DFT-r2SCAN gives interstitial F at the (112)[1-10] symmetric tilt grain boundary in θ-CuAl2 (most stable site, one solute atom per 0.83 nm²) a nearest Al neighbor distance of the F solute of 1.78 Å and a Voronoi atomic volume of segregated F of 13.7 Å^3.